formula	symmetry	system	theory	remark	result
rhombohedral Fe3Pb2	R-3m, #166	-	r2SCAN+DMFT at 600 K with a fixed double counting	-	percentage of magnetic-ion-derived states at the poorer edge of the DMFT gap E_g, reported as 0 if E_g is zero or set by a wide band 0.00 %
NaFeF3	Cmcm	start: HSE06	spin-polarised G₀W₀@HSE06 (with r2SCAN+U's spin-orbit coupling added)	-	HSE06+G0W0 band gap with spin-orbit coupling 5.88 eV; conduction band edge spin splitting (HSE06+G0W0 with SOC) 0.00 eV; separation between the CBM and the lowest empty d state in spin-orbit-corrected one-shot GW starting from HSE06 1.21 eV
RaSiN2	Cmce	-	AFQMC on cohesion (against r2SCAN)	-	AFQMC correction to the cohesive energy 0.06 eV/atom
orthorhombic BaZn2O3	Immm, #71	spin polarization neglected	DFT-r2SCAN	-	E_f -2.03 eV/atom
orthorhombic CoAlSi	Pnma, #62	-	DFT-r2SCAN	-	E_f -0.39 eV/atom
tetragonal Fe5Ni2	I4/mmm, #139	-	DFT-r2SCAN	the magnetic order is undecided	max. atomic moment 2.97 Bohr magnetons; saturation magnetization 2.19 T; absolute value of the spin polarization at E_F 67 %; ferromagnetic stabilization energy relative to the lowest competing magnetic order 3 meV per magnetic atom
monoclinic Tl2CuAsO4	P21, #4	-	r2SCAN+U	-	E_f -1.15 eV/atom
monoclinic NiCoS4	P21/c, #14	-	DFT-r2SCAN	-	bulk modulus K 104 GPa